Simulation summary

compound & system & functional & remark & result \\
\hline
SiHCl$_2$ on the Si-terminated TiSi$_2$(111) slab (Strukturbericht C54, initial Br adatom density 8.8 per nm²) & slab cell with a surface area of 1.36 nm² & RPBE//rev-vdW-DF2 & the same calculation in rev-vdW-DF2 missed its lab check on clean surfaces; the surface itself rearranges; the layer rearranges into a higher form than its reference, and a lower one may exist; an adsorbed state may be short-lived; the layer has a lower arrangement that the search missed; the search may have missed a lower arrangement of the layer; may include a further rebuilding of the surface; the layer is metastable & formation energy (gas-phase references: HCl, SiH$_4$, H$_2$) -0.04 eV; ΔE$_{ads}$ relative to the clean surface (positive = weaker adsorption) 1.34 eV \\
CHCH$_2$CHC* on Rh(211) & - & rev-vdW-DF2 & this method missed its lab check & reaction energy of formation from gaseous CH$_4$ and gaseous H$_2$ 3.32 eV \\
oxygen vacancy near the a-Al$_2$O$_3$/a-SiO$_2$ interface & 4.1 Å into the amorphous Al$_2$O$_3$ from interface 2, site bonded to 3 Al, E$_F$ at the VBM of amorphous Al$_2$O$_3$, vs. O$_2$ molecules & HISS & one site in one model; includes a wider rearrangement of the stack; not converged with the cell's size; an unsure charge correction; a lower structure may be missing; not checked against measurements & defect formation energy in charge state +2 -3.18 eV \\
CH$_3$NHCH* on Ir(111) & - & rev-vdW-DF2 & this method missed its lab check & formation energy (gas-phase references: CH$_4$, NH$_3$, H$_2$) 0.89 eV \\